## LiHgBiF6 (P3), uniaxial strain ∥ [0001]: +1%
mBJ results
calculated smallest direct gap: 5.665 eV

## Zn2Cu (P4/nmm)
DFT-HSE06 results
volume: 13.8 Å³ per atom